- GeCu2O4 (space group C2/c), Ag substituting for Cu, 1 out of 8: DFT-PBEsol (remark: doubtful: it relaxed to a cell whose proportions differ from the given one's by over 8%) net spin magnetization integrated over the cell 1.917 μB, largest local spin magnetic moment μ_spin 0.565 μB
- SrPdZnSn2 intermetallic, (100)-cut slab, slab thickness of about 9 Å, surface indexed in the ordered cell: DFT-PBEsol calculated energy gap 0.00 eV
- vanadium telluride VTe5 (space group Cmcm): rVV10 magnetic moment 0.17 μ_B/atom
- D019 WIr3(10-11) slab, 6.4 Å thin film: DFT-PBEsol calculated energy gap 0.00 eV